Calculated properties

Ge on Ta's site in amorphous TaB2, mean over sites by PBEsol on r²SCAN geometries (remark: not checked against measurements; a learned potential made the glass; some hops end in hardly any well; sites were chosen for an easy hop of the host's atom) -> vacancy exchange barrier with a neighboring Ta vacancy 0.53 eV